DFT results

With PBEsol against the same mixture relaxed again, we obtain for cubic antiperovskite K<sub>3</sub>OBr (compare: mixture) an E(compound) − E(competing-phase mixture) in PBEsol of 0.0 meV per atom.